{"compound": "MgZn3Sb4", "space_group": "P2_1", "system": "temperature: 300", "method": "derived from AMSET without the carriers' screening of phonons (r2SCAN's bands fitted to HSE06's, with spin-orbit coupling), and from the phonons' Boltzmann equation (r2SCAN)", "peak figure of merit with holes at 900 K for the lattice scaled from 300 K": 1.71}